{"formula": "δ-TaNi₃(100)", "case": "8.4 Å slab", "xc": "PBEsol", "nearest-neighbor distance averaged over all atoms [Å]": 2.483, "height difference between the highest and lowest nuclei in the film [Å]": 6.274, "min. internuclear distance [Å]": 2.424}
{"formula": "CdZn₃S₄ (cadmium zinc sulfide)", "case": "(112̄0) surface slab, thickness ≈ 8 Å, indices referred to the ordered cell, Te substituted for the outermost S", "xc": "PBE", "nearest-neighbor distance averaged over all atoms [Å]": 2.344, "separation of the outermost nuclei along the surface normal [Å]": 7.609, "nearest-neighbour separation between a substitutional atom and the host film [Å]": 2.584}
{"formula": "Li2Au3Sn", "sg": "C2/m", "case": "(010) surface, 4.2 Å film", "xc": "PBE", "nearest-neighbor distance averaged over all atoms [Å]": 2.649, "height difference between the highest and lowest nuclei in the film [Å]": 2.470, "min. internuclear distance [Å]": 2.603}
{"formula": "Mn3Sn", "case": "(0001) film, about 8 Å thick, with Ni for the outermost Mn", "xc": "PBEsol", "nearest-neighbor distance averaged over all atoms [Å]": 2.517, "separation of the outermost nuclei along the surface normal [Å]": 6.883, "nearest-neighbour separation between a substitutional atom and the host film [Å]": 2.471}
{"formula": "HgZnSeTe(112̄0)", "sg": "R3m", "case": "8.8 Å slab", "xc": "PBE", "nearest-neighbor distance averaged over all atoms [Å]": 2.573, "height difference between the highest and lowest nuclei in the film [Å]": 7.632, "min. internuclear distance [Å]": 2.452}
{"formula": "rutile VO2", "sg": "P42/mnm", "case": "(001) surface, 5.6 Å film", "xc": "PBEsol", "nearest-neighbor distance averaged over all atoms [Å]": 1.775, "height difference between the highest and lowest nuclei in the film [Å]": 4.414, "min. internuclear distance [Å]": 1.741}
{"formula": "YAlGe (yttrium aluminum germanide)", "sg": "Cmcm", "case": "(100)-oriented surface, 8.1 Å slab", "xc": "PBE", "nearest-neighbor distance averaged over all atoms [Å]": 2.772, "height difference between the highest and lowest nuclei in the film [Å]": 6.141, "min. internuclear distance [Å]": 2.688}
{"formula": "ScAl₂N₃ (scandium aluminum nitride)", "sg": "P3̄m1", "case": "(0001)-oriented surface, 12.7 Å slab", "xc": "PBE", "nearest-neighbor distance averaged over all atoms [Å]": 2.006, "height difference between the highest and lowest nuclei in the film [Å]": 10.24, "min. internuclear distance [Å]": 1.986}